aqueous-phase oxidation of the silicon–germanium bond in SiH(OH)2-GeH3 (a model cluster for SiGe) using H2O2 as the oxidant along with HF, 3 further explicit waters, etchant at 1 mol/L, its parts already together, multistep oxidation | ωB97M-V/SMD//B3LYP-D4 (remark: this method missed its lab check) | electronic energy of the pre-reaction complex with respect to the separated reactants: -46.2 kJ mol⁻¹ | electronic energy change from the isolated reactants to the first TS (silicon–oxygen bond formation and hydrogen transfer): 15.1 kJ mol⁻¹ | Eel(INT1, adduct) − Eel(separated reactants): 7.7 kJ mol⁻¹ | TS2 electronic energy (H transfer, vs. free reactants): 27.2 kJ mol⁻¹ | relative electronic energy of the second intermediate (adduct, separated reactants set to zero): -10.3 kJ mol⁻¹ | electronic energy of the third transition state relative to the separated reactants (Ge-O forms, Si-Ge breaks, O-O breaks and H transfer): 42.3 kJ/mol
amorphous indium gallium oxide with an atomic In:Ga ratio of 1:1, O atom (bonded to 2 In and 1 Ga; 3.35 Å from the defect) at an O vacancy (charge 0; the missing O was bonded to 1 In and 2 Ga; nearest metals In at 1.5 Å, Ga at 1.8 Å, Ga at 2.5 Å, Ga at 3.0 Å and Ga at 3.6 Å) | LAK on r2SCAN geometries (remark: such values missed their lab check; a learned potential made the glass) | ¹⁷O quadrupolar coupling constant C_Q: 3.96 MHz
gaseous Al(CH2Ph)Cl2, name: (benzyl)dichloroaluminium | CCSD(T)//ωB97X-D3(BJ) (remark: not checked against measurements) | adiabatic EA: 1.07 eV | vertical electron detachment energy of the anion: 2.20 eV
reaction Ti(N(CH3)2)2Cl* → Ti(N(CH3)2)2* + Cl* on Si/Ti-terminated Ti5Si3(0001) | rev-vdW-DF2 (remark: this method missed its lab check; the program warned about an electronic state) | energy barrier for the surface reaction from the adsorbed initial state: 0.49 eV
InGaZnO4 (R3m) with Ta on 4% of the In sites (4.9×10²⁰ cm⁻³), crystal with Ga and Zn in separate layers, periodic array of neutral dopants, at the undoped r2SCAN lattice, no spin-orbit coupling | DFT-r2SCAN (remark: not checked against measurements) | height of the Fermi level above the conduction band bottom for rigid-band doping of the pure crystal to the same free-electron density: 1.135 eV | DOS at the Fermi level in the rigid-band approximation (undoped host, same electron density): 1.7e+21 per eV per cm³
substitutional Ru on Si sites at the (114)[1-10] symmetric tilt grain boundary of C11b-MoSi2, one solute atom per 0.81 nm² | DFT-r2SCAN (remark: not checked against measurements; may not be fully relaxed; the host has moments that may be an artifact; the fracture surfaces are metastable) | Rice-Wang change in work of separation per solute atom, solute left in its as-cleaved position (negative if embrittling): 1.91 eV | work of separation with solute minus that without, per area (solute not moved to another surface site after cleavage): 0.38 J m⁻² | surface binding energy of the solute with respect to a substitutional site in bulk MoSi2, solute left in place on cleavage, negative for binding: -2.15 eV
amorphous In-Ga oxide (In:Ga = 1:2), O atom (bonded to 3 Ga; 2.76 Å from the defect) at an O vacancy holding one H (charge -1; as H on metal; the missing O was bonded to 3 Ga; nearest metals Ga at 1.9 Å, Ga at 2.1 Å, Ga at 2.4 Å, Ga at 2.7 Å and Ga at 3.4 Å) | LAK on r2SCAN geometries (remark: such values missed their lab check; a learned potential made the glass; it may ionize in a larger cell; metals trap two of the electrons, and in HSE06 such forms are almost never as stable as charge +1) | ¹⁷O quadrupolar coupling constant C_Q: 4.49 MHz
a vacancy of In beside an adatom of H in free-standing monolayer InSe | DFT-HSE06 (remark: such sites, shapes and spins missed their lab check) | net spin magnetic moment (q = -1): 1 μB | nearest-neighbor H–Se distance in charge state -1: 1.47 Å | vertical height of H above the outermost atomic layer of the monolayer, charge state -1: 1.01 Å | Bader charge on H (q = -1): -0.07 e | net spin magnetic moment (q = -2): 0.0 μB | nearest-neighbor H–Se distance in charge state -2: 1.47 Å
wurtzite zinc oxide (space group P63mc, No. 186), Cr-on-Zn substitution, charge +1, 3 unpaired electrons, no free-carrier scattering, 1e20 defects/cm³ | r2SCAN + T-matrix and Boltzmann transport (remark: this method missed its lab check on dopants that give free carriers; the defect's scattering is probably a little low; leaves out scattering by the defect's spin or reorientation; the longest shear waves are probably too slow) | mean phonon-defect scattering rate at 0.5 THz (force-constant perturbation only): 0.11 ns⁻¹ | mean phonon-defect scattering rate at 1 THz (force-constant perturbation only): 1.6 ns⁻¹
Si–N bond cleavage by H3PO4 together with H3O⁺ in the silicon nitride cluster model Si(NH2)(OH)2-NH2 in aqueous solution, 3 further explicit waters, etchant at 1 mol/L, its parts already together, associative path | r2SCAN-D4/SMD//B3LYP-D4 (remark: this method missed its lab check) | Gibbs free energy of the reactant complex relative to the separated reactants at 25 °C: -25.5 kJ mol⁻¹ | Gibbs free energy of the first transition state (Si-O bond formation) relative to the separated reactants at 25 °C: -20.1 kJ mol⁻¹ | G(adduct intermediate) − G(separated reactants) at 25 °C: -86.6 kJ mol⁻¹ | ΔG_TS2 (Si-N breaking + H transfer, T = 25 °C, relative to the free reactants): -53.1 kJ mol⁻¹ | ΔG of the product complex vs. separated reactants (25 °C): -136.2 kJ mol⁻¹
InGaZnO4 (space group P2/m), Li on Zn's site next to Li on Zn's site, Ga and Zn ordered in rows, charge -1, spin 1/2, about Cs symmetry, nucleus: O with 1 Li at 1.95 Å and 3 In at 2.12 to 2.14 Å, 2.87 Å from the atom with the most spin, mean of 2 alike | DFT-HSE06 | ¹⁷O principal hyperfine coupling constant (smallest in magnitude): -0.38 MHz | ¹⁷O A-tensor eigenvalue of intermediate magnitude: -0.60 MHz | largest-magnitude principal value of the ¹⁷O hyperfine tensor: -12.6 MHz | core spin-polarisation contribution to A_iso(¹⁷O): 3.09 MHz
ruthenium (Ru) (space group P63/mmc, No. 194), decohesion at a (0001) layer of selenium atoms substituting for ruthenium, 3.95 Se per nm² or 1 per 4 primitive cells of the plane, neutral cell, cut between atomic planes 2.13 Å apart | PBEsol on rescaled r2SCAN geometries (remark: the same calculation in r2SCAN missed its lab check) | segregation energy per Se atom from the bulk to the relaxed fracture surface (negative for an embrittler): -2.67 eV | relative shift of the relaxed separation work from the pure-crystal value: -27.9 %